Calculated properties

GGA-PBEsol predicts that CsTiI₂Cl (#123) (remark: doubtful: the cell and its end members may not have kept one structure) has an energy relative to the composition-weighted average of CsTiCl₃ and CsTiI₃ in their Pm-3m forms of 5.579 meV atom⁻¹.